Crystal, Space group, System, Method, Remark, Mixing enthalpy [meV per atom], Interaction parameter of mixing Ω_mix [eV per shared site], net magnetic spin moment μ_spin [μ_B/atom], "Deviation from Vegard's law, (V − V_Vegard)/V_Vegard [%]"
Fe₀.₇₅Ga₀.₂₅N, F4̄3m, random substitutional alloy, r²SCAN, -, 45.4, 0.485, 0.00, 1.1
Ru0.25Co0.75Si, P213, random alloy, r²SCAN, -, 29.0, 0.309, 0.13, 1.5
Mn₀.₃₇₅Zr₀.₆₂₅O₂, P2₁/c, random substitutional alloy, r²SCAN, "The cell didn't keep the structure that is given, since its atoms lie 0.29 Å (rms) from their sites, so its values are those of a distorted form", 76.1, 0.974, 0.00, 0.7